First-principles data

Within r2SCAN molecular dynamics, the recoil ejection of Br from the surface of HBr-modified Si(100) (5.1 HBr nm⁻² added to the bare p(2×2) buckled-dimer surface) (kick along the outward normal to the Br atom, which has 1 Br-Si bond to the surface and is outermost, 1.18 nm² cell at 0 K) (remark: this method missed its lab check on differences between elements' cohesive energies; from the kinematics of one elastic head-on hit from behind, so not a sputtering threshold) is found to have a minimum He ion energy to give the threshold recoil of 27.2 eV, a minimum Ne ion energy to give the threshold recoil of 7.67 eV, a minimum Ar ion energy to give the threshold recoil of 5.56 eV, a minimum Kr ion energy to give the threshold recoil of 4.94 eV, a minimum Xe ion energy to give the threshold recoil of 5.25 eV and a minimum electron energy to give the threshold recoil of 156 keV.

Within rev-vdW-DF2//r2SCAN+rVV10, the removal of one surface atom as AlH(g) on initially unpassivated aluminum (110) surface with hydrogen adsorbed to an areal density of 2.2 atoms/nm² (0.90 nm² cell) (remark: not checked against measurements; an upper bound) is found to have a removal energy (at the easiest site found, with any ligands taken from the surface) of 2.59 eV.

the dissociation of adsorbed Rh(CH₃NC(CH₃)NCH₂) into adsorbed Rh and adsorbed CH₃NC(CH₃)NCH₂ on Al/Rh-terminated RhAl(110) was studied in harmonic transition-state theory on rev-vdW-DF2 (remark: this method missed its lab check on barriers; an earlier saddle may be higher), where its log10 of the forward rate constant in s⁻¹ (200 °C) equals 8.7, its log10 of the forward rate constant in s⁻¹ (300 °C) equals 9.3, its log10 of the forward rate constant in s⁻¹ (400 °C) equals 9.8 and its log10 of the backward rate constant in s⁻¹ (300 °C, per site at unit coverages) equals 9.4.

A Ga atom (neighbours O at 1.83, 1.83, 1.85 and 1.87 Å; nearest metal Ga at 2.77 Å; 4.59 Å from the defect) at an O vacancy (charge +1; the missing O was bonded to 2 Ga and 1 Zn; nearest metals Ga at 1.8 Å, Zn at 2.0 Å, Ga at 2.7 Å, Ga at 3.5 Å and Ga at 3.6 Å) in amorphous Ga-Zn oxide (Ga:Zn = 1:1) was studied in LAK on r2SCAN geometries (remark: a learned potential made the glass; this form is never the stable one in HSE06), where its net s spin on the atom (in its PAW sphere) equals 0.001 electrons, its net p spin on the atom (in its PAW sphere) equals 0.001 electrons and its net d spin on the atom (in its PAW sphere) equals 0.001 electrons.

Tricarbonyl(trimethylenemethane)ruthenium adsorbed on a full inhibitor layer of ethanol (bound by EtOH + OH* → C2H5O* + H2O; 5.6 per nm²), less one molecule per cell, on Cu2O(100) with 5.6 bridging OH per nm² (a model of copper's native oxide) (1.43 nm² cell) was studied in r2SCAN+rVV10 (remark: not checked against measurements), where its molecular adsorption energy (negative if bound) equals -0.64 eV.

Within CCSD(T)//PBE0-D3(BJ), the gas-phase reaction Ti(NMe2)3(OiPr) → Ti(NMe2)2(OiPr) + NMe2 (remark: not checked against measurements) is found to have a bond dissociation enthalpy at 298 K of 340.4 kJ/mol.

N substituting for one Rh atom 4.5 Å beneath the stepped Rh(211) surface (N relaxes off the site) was studied in RPBE on rescaled rev-vdW-DF2 geometries (remark: the same calculation in rev-vdW-DF2 missed its lab check on pure metals), where its substitution energy (N taken from gaseous NH3 minus 3/2 H2, Rh returned to solid Rh) equals 3.71 eV.

Within r2SCAN+rVV10, a T-phase (P42/nmc) ZrO₂ (001) film with 6 layers of metal ions and vacuum on both sides (indexed on a 3.6 × 3.6 × 5.2 Å cell, with 1 HCl taken up on each face per 26 Å² cell) (remark: not checked against measurements; the film left that phase as it relaxed, and what it became depends on the search) is found to have a mean bond length of Cl bound to 2 cations (at the surface) of 2.63 Å, a mean Bader charge of Cl bound to 2 cations (at the surface) of -0.66 e, a mean bond length of O bound to 2 cations (at the surface) of 1.98 Å, a mean Bader charge of O bound to 2 cations (at the surface) of -1.22 e, a mean bond length of O bound to 3 cations (at the surface) of 2.09 Å and a mean Bader charge of O bound to 3 cations (at the surface) of -1.30 e.

the gas-phase formation of BCl₂OCH(CH₃)₂ and HCl from BCl₃ and CH₃CH(CH₃)OH by protonolysis was studied in transition-state theory with Eckart tunneling on ωB97M-V//ωB97X-D3(BJ) (remark: this method missed its lab check on rates), where its log10 of the reaction probability per collision (100 °C, high-pressure limit) equals -7.4, its log10 of the reaction probability per collision (200 °C, high-pressure limit) equals -7.1, its log10 of the reaction probability per collision (300 °C, high-pressure limit) equals -6.8 and its log10 of the reaction probability per collision (400 °C, high-pressure limit) equals -6.6.

yttrium-doped wurtzite GaN (8.33% of cation sites) (stress-free, one quasi-random Ga44Y4N48 cell) was studied in r2SCAN (remark: not checked against measurements), where its longitudinal sound speed along c at open circuit equals 7.55 km/s.

Within ωB97M-V//ωB97X-D3(BJ), gaseous SrCp (name: (cyclopentadienyl)strontium) is found to have a change in the cation's energy on relaxing from the neutral's geometry of -0.06 eV and a change in the anion's energy on relaxing from the neutral's geometry of -0.08 eV.

the Si/Ti-terminated (131) surface of C54-type TiSi₂ containing one C-on-Ti point defect 4.6 Å deep (axes a < b < c, C relaxes off the site) was studied in rev-vdW-DF2, where its height of C above the clean surface's top atoms equals -3.82 Å, its displacement of C from the lattice site equals 1.36 Å, its distance from C to the nearest Si equals 1.88 Å, its Bader charge of C equals -2.42 e and its largest displacement of a host atom equals 0.77 Å.

the gas-phase ligand exchange IrCp(CO)2 + AlCl3 → IrCl(CO)2 + AlCpCl2 was studied in ωB97X-D3(BJ), where its reaction entropy at 298 K and 1 bar equals 35.5 J/(mol K) and its zero-point contribution to the reaction enthalpy equals -1.1 kJ/mol.

Within rev-vdW-DF2//r2SCAN+rVV10, SiH(NMe2)3 adsorbed on amorphous Si3N4 with 4.3 NH2 and 4.3 NH per nm² (coverage 0.86 per nm², intact) (remark: not checked against measurements; one small patch, and a learned potential made the glass; the surface is metastable, as it has a lower form) is found to have an adsorption energy (negative if bound) of -0.70 eV.

(dimethylamino)trimethylsilane adsorbed on bare (0001) face of ruthenium (1.01 nm² cell, gas at 10 Pa) was studied in transition-state theory on rev-vdW-DF2//r2SCAN+rVV10 (remark: this method missed its lab check on desorption), where its log10 of the equilibrium fractional coverage by the intact molecule, ignoring reactions (250 °C) equals -4.1.

Si(CH₃)₃* on Cu(111) was studied in rev-vdW-DF2, where its shortest bond from adsorbate Si to surface Cu equals 2.62 Å and its C-Si bond length within the adsorbate equals 1.90 Å.